Cs₂GeAs₂ (No. 72), Se(As), 1-in-12 replacement | DFT-PBEsol | cell spin magnetic moment 0.988 Bohr magnetons | largest on-site spin moment 0.089 Bohr magnetons
Zr₂N₂Se (No. 194), Ge(N), 1-in-16 replacement | MS-PBEl | cell spin magnetic moment 0.986 Bohr magnetons | largest on-site spin moment 0.166 Bohr magnetons
Ga₂S₂Te (No. 109), Pd(Ga), 1-in-12 replacement | TASK | cell spin magnetic moment 1 Bohr magnetons | largest on-site spin moment 0.357 Bohr magnetons
Li₂RhO₂F (No. 164), V(Rh)⁰, cell size N_atoms = 54 | DFT (LDA) | cell spin magnetic moment 2.999 Bohr magnetons | largest on-site spin moment 0.280 Bohr magnetons
calcium titanate-type MgAl₂O₄, Au(Mg), 1-in-10 replacement | DFT-PBEsol | cell spin magnetic moment 1 Bohr magnetons | largest on-site spin moment 0.473 Bohr magnetons
Mg₂PbMnO₆ (No. 146), Ta(Pb), 1-in-4 replacement | DFT-PBEsol | cell spin magnetic moment 11 Bohr magnetons | largest on-site spin moment 2.372 Bohr magnetons
GaS (No. 166), Ni(Ga), 1-in-14 replacement | rVV10 | cell spin magnetic moment 1 Bohr magnetons | largest on-site spin moment 0.662 Bohr magnetons
ReI₃ (No. 11), Mn(Re) (7-fold site), 1-in-6 replacement | r2SCAN+rVV10 | cell spin magnetic moment 0.000 Bohr magnetons | largest on-site spin moment 2.920 Bohr magnetons
As₂Se₃ (No. 12), Ti(As) (3-fold site), 1-in-12 replacement | DFT-r2SCAN | cell spin magnetic moment 1 Bohr magnetons | largest on-site spin moment 0.777 Bohr magnetons
CsHg₂InSe₄ (No. 23), As(Se), 1-in-16 replacement | DFT-PBEsol | cell spin magnetic moment 1 Bohr magnetons | largest on-site spin moment 0.438 Bohr magnetons
La₂CrO₆ (No. 15), N(O) (site 3 of 3), 1-in-24 replacement | SOGGA | cell spin magnetic moment 1 Bohr magnetons | largest on-site spin moment 0.529 Bohr magnetons
InFeB₂O₆ (No. 148), Al(In), 1-in-4 replacement | r2SCAN+rVV10 (remark: not the ground state) | cell spin magnetic moment 20 Bohr magnetons | largest on-site spin moment 4.142 Bohr magnetons
Sr₂AlNbO₆ (No. 225), Fe(Al), 1-in-4 replacement | PBEsol+SOC | cell spin magnetic moment 1.007 Bohr magnetons | largest on-site spin moment 0.948 Bohr magnetons | maximum magnitude of the site-projected orbital moment 0.409 Bohr magnetons
HgZn₆S₅Se₂ (No. 8), As(S) (site 1 of 5), 1-in-15 replacement | DFT (LDA) (remark: doubtful) | cell spin magnetic moment 0.000 Bohr magnetons | largest on-site spin moment 0.000 Bohr magnetons
Ag2ZnSnS4 (I-42m), Cr substituting for Ag, 10% Cr | DFT-r2SCAN (remark: doubtful: the moment doesn't fit the electron count, so bands are partly filled on this k-mesh) | cell spin magnetic moment 4.75 Bohr magnetons | largest on-site spin moment 3.777 Bohr magnetons
Bi₄Si₃O₁₂ (No. 220), W(Bi), 1-in-8 replacement | r2SCAN+rVV10 | cell spin magnetic moment 3 Bohr magnetons
ScAgTiS₄ (No. 74), Sb(Ti), 1-in-4 replacement | rMS-RPBEl (remark: doubtful) | cell spin magnetic moment 0.263 Bohr magnetons | largest on-site spin moment 0.058 Bohr magnetons
FrNa2SbS4 (I-42m), Si substituting for Sb, 1 in 4 | DFT-PBEsol | cell spin magnetic moment 1 Bohr magnetons | largest on-site spin moment 0.144 Bohr magnetons
chalcopyrite AgInS₂, Cr(Ag), 1-in-8 replacement | PBEsol+U | cell spin magnetic moment 4.927 Bohr magnetons | largest on-site spin moment 4.090 Bohr magnetons
AuAlClBr3, Se substituting for Br (site 2 of 3) in a sheet, 1 in 18 | TASK | cell spin magnetic moment 1 Bohr magnetons | largest on-site spin moment 0.427 Bohr magnetons
Ca3V2O8 (C2/m), Te substituting for Ca (site 2 of 2), 1 in 12 | DFT-PBEsol | cell spin magnetic moment 2 Bohr magnetons
RbTbS₂ (No. 166), Cs(Rb), 1-in-7 replacement | r2SCANh | cell spin magnetic moment 42 Bohr magnetons | largest on-site spin moment 5.851 Bohr magnetons
scheelite CaWO₄, Ru(Ca), with 10% ruthenium | rev-vdW-DF2 | cell spin magnetic moment 4 Bohr magnetons | largest on-site spin moment 3.256 Bohr magnetons
LiLa2FeO6 (R-3), Lu substituting for La, 25% Lu | DFT-PBEsol (remark: not the ground state) | cell spin magnetic moment 6 Bohr magnetons | largest on-site spin moment 2.231 Bohr magnetons
Mg₂CdHgSe₄ (No. 1), Sb(Hg), 1-in-4 replacement | r2SCAN+D4 | cell spin magnetic moment 1 Bohr magnetons | largest on-site spin moment 0.376 Bohr magnetons
Cr5S8 (C2/m), P substituting for S (site 2 of 3), 1 in 16 | HISS (remark: not the ground state) | cell spin magnetic moment 27 Bohr magnetons | largest on-site spin moment 3.038 Bohr magnetons
gamma-Mg₂GeO₄, Si(O), 1-in-32 replacement | DFT-r2SCAN | cell spin magnetic moment 2 Bohr magnetons | largest on-site spin moment 0.591 Bohr magnetons
In₃GaAs₄ (No. 160), Hᵢ⁰, cell size N_atoms = 48 | DFT-PBEsol (remark: doubtful) | cell spin magnetic moment 0.380 Bohr magnetons | largest on-site spin moment 0.021 Bohr magnetons
RaPo₃ (No. 127), As(Po) (6-fold site), 1-in-24 replacement | N12 (remark: doubtful) | cell spin magnetic moment 0.242 Bohr magnetons | largest on-site spin moment 0.038 Bohr magnetons
In₇GaTe₂Se₆ (No. 156), V(In)⁰ (site 6 of 7), cell size N_atoms = 48 | rVV10 (remark: doubtful) | cell spin magnetic moment 0.333 Bohr magnetons | largest on-site spin moment 0.025 Bohr magnetons
BeCdO₂ (No. 122), N(O), with 12.5% nitrogen | PBEsol+SOC | cell spin magnetic moment 0.999 Bohr magnetons | largest on-site spin moment 0.455 Bohr magnetons | maximum magnitude of the site-projected orbital moment 0.008 Bohr magnetons
Ga₂MnWO₈ (No. 65), Hg(Ga), 1-in-8 replacement | DFT-r2SCAN (remark: doubtful) | cell spin magnetic moment 11 Bohr magnetons